Calculated properties

| Formula | Space group | System | Theory | Remark | Result | observed |
|---|---|---|---|---|---|---|
| tetragonal Rb2PdH4 | P4_2/mnm | - | WC | doubtful: it includes the strain energy of another functional's geometry | formation energy -0.30 eV/atom | - |
| Zr2ZnIn | - | (100) film, about 11 Å thick ({110} on the underlying tetragonal axes), with Cd for the outermost In | DFT (PBEsol) | - | density of states within about 0.2 eV of the Fermi level 1.135 states/eV per atom | - |
| tetragonal Sr5Se4Te(001) surface | I4/m | 12.6 Å film | r2SCAN meta-GGA | - | ionization energy 4.74 eV | - |
| tetragonal BaPtSi3(100) surface | I4mm | 8.8 Å film | PET-OMAD-S (machine-learned potential) | - | surface energy 0.89 J/m2 | - |
| cubic BaSnO3 | Pm-3m | S-on-O substitution, 8.33% S | HSE06 hybrid DFT | - | calculated widest gap near the Fermi level 1.638 eV; calculated gap between filled and empty levels 1.638 eV | undoped BaSnO3 (perovskite, Pm-3m): band gap = 3.1 eV |
| CoPt5 | P-62m | (10-10) surface, 12.3 Å film | WC | - | net magnetic moment 0.58 μB/atom | - |
| CoPt | - | (001) film, about 7 Å thick, with Ni for the outermost Pt | PBEsol+DMFT | - | largest lasting moment of a d shell in the paramagnet 1.180 μB; largest instantaneous moment of a d shell 1.723 μB; mass enhancement of the quasiparticles 4.431 | - |
| rhombohedral TiNb3C3 | R3m | - | MACE-MPA-0 (machine-learned potential) | - | volume 12.3 Å³/atom | - |
| tetragonal LaTi2Rh2(100) surface | I4/mmm | 4.3 Å film | HSE06 hybrid DFT | doubtful: it includes the strain energy of another functional's geometry | surface energy 1.59 J/m2 | - |
| tetragonal Hf2MoPd(110) surface | P4/mmm | 4.7 Å film | HISS | - | density of states within about 0.2 eV of the Fermi level 0.765 states/eV per atom | - |
| Y2Sc2BBr5 | C2/m | Se substituting for Br (next to 3 Sc and 1 Y), 1 in 15 | rMS-RPBEl | doubtful: it includes the strain energy of another functional's geometry | substitution energy -0.43 eV | - |
| RuCo2Ni2Si10 | I4/mmm | - | DFT (PBEsol) | - | formation energy -0.51 eV/atom | - |
| Sc3VO7 | C2221 | Mo substituting for V, 1 in 4 | DFT-LDA | - | calculated widest gap near the Fermi level 1.512 eV; calculated gap between filled and empty levels 0.000 eV | - |
| tetragonal MnFeAl2 | I-4m2 | - | TASK | - | density of states within about 0.2 eV of the Fermi level 0.469 states/eV per atom; mean Fermi velocity 4.738 10⁵ m/s; spin polarisation near the Fermi level -64.02 %; largest spin moment on one atom 3.266 μB | - |
| monoclinic ZnInGeN3 | P2_1 | - | DFT-LDA | - | calculated widest gap near the Fermi level 0.999 eV; calculated gap between filled and empty levels 0.999 eV | - |
| triclinic Ag3Br2Cl2(110) surface | P-1 | 9.2 Å film | r2SCAN+SOC | - | density of states within about 0.2 eV of the Fermi level 0.365 states/eV per atom | - |
| trigonal Ta3W2Mo4 | P-3m1 | neutral W monovacancy, 36-atom cell | optB88-vdW | - | density of states within about 0.4 eV of the Fermi level 0.658 states/eV per atom | - |
| CaPd4Sn2 | I4/mcm | - | DFT-LDA | - | density of states within about 0.4 eV of the Fermi level 0.401 states/eV per atom | - |
| trigonal In2Al4P5As | P3m1 | neutral P monovacancy (site 5 of 5), 48-atom cell | DFT (PBEsol) | doubtful: the moment doesn't fit the electron count, so bands are partly filled on this k-mesh | calculated gap between filled and empty levels 0.000 eV | - |
| orthorhombic V11Co(001) surface | Immm | 6.1 Å film | PET-OMat-S (machine-learned potential) | - | surface energy 2.69 J/m2 | - |
| rhombohedral CrSb3SeS7 | R3m | - | rev-vdW-DF2 | - | density of states within about 0.4 eV of the Fermi level 0.308 states/eV per atom; spin polarisation near the Fermi level -7.58 %; largest spin moment on one atom 2.097 μB; energy of mixing from CrSb3S8 and CrSb3Se8 in the R-3m structure 1.299 meV/atom | - |
| orthorhombic ZrIr(001) surface | Cmcm | 4.3 Å film | r2SCAN+SOC | - | work function 3.90 eV | - |
| HfNbAu | P4/nmm | (100) surface, 6.8 Å film | DFT (PBEsol) | - | density of states within about 0.2 eV of the Fermi level 1.085 states/eV per atom | - |
| triclinic YSc2Hf3C5N | P1 | - | PET-OMAD-S (machine-learned potential) | - | volume 12.7 Å³/atom | - |
| hexagonal CaNiSi2(11-20) surface | P6_3/mmc | 5.8 Å film | r2SCAN meta-GGA | - | work function 3.84 eV | - |
| B5P3AsSb | R3m | S substituting for P (site 3 of 3), 1 in 12 | r2SCAN+D3(BJ)-ATM+SOC | - | substitution energy 1.65 eV | - |
| triclinic Pb2SnS2Se | P1 | neutral Sn self-interstitial, 36-atom cell | HSE06 hybrid DFT | - | calculated widest gap near the Fermi level 0.620 eV; calculated gap between filled and empty levels 0.620 eV | - |
| monoclinic Ca2Al2SiGeO8F2 | C2 | - | DFT (PBEsol) | - | mean electron effective mass 0.46 m_e | - |
| monoclinic La3Pd8Cu | Cm | - | r2SCAN+SOC | - | density of states within about 0.4 eV of the Fermi level 0.405 states/eV per atom | - |
| cubic Ba3SiO5 | P-43m | Sb-on-Si substitution, 1 in 4 | OFR2 | - | net spin moment of the cell 0.999 μB; largest spin moment on one atom 0.133 μB | - |
| tetragonal Sc3Ru2Pt(101) surface | P4/mmm | 12.2 Å film | DFT (PBEsol) | - | surface energy 2.27 J/m2 | - |
| trigonal Mg4CdZn3O8 | P3m1 | Al-on-Zn substitution (site 2 of 3), 1 in 12 | r2SCAN meta-GGA | - | lattice constant a 3.285 Å; lattice constant c 21.08 Å; mean distance from the doped site to its 4 nearest neighbours 1.803 Å; change in volume per atom -0.088 % | - |